| Crystal | Symmetry | Case | Theory | (2−/1−) CTL above the VBM [eV] | (2−/1−) CTL below the CBM [eV] |
|---|---|---|---|---|---|
| ordered Mg₀.₅Cd₀.₅Te | I4̄2d | vacancy on the cadmium sublattice (V_Cd) | r2SCAN+rVV10 with HSE06 band edges | 1.23 | 1.23 |